Calculated properties

Cu₂NiIn (No. 216) | WC | theoretical band-gap energy 0.00 eV
KSr2Ni8Sn3 (Pnnm) | GGA-PBE | theoretical Eg sampled on the k-grid (possibly larger than the full-zone gap, set to 0 when less than 0.1 eV) 0.00 eV